DFT results

- GaN (gallium nitride), zinc replacing gallium: r2SCAN meta-GGA dNN(Zn–N) at q = 0 1.99 Å, Zn dopant offset from the lattice site at q = 0 0.05 Å, dNN(Zn–N) at q = -1 2.01 Å, Zn dopant offset from the lattice site at q = -1 0.01 Å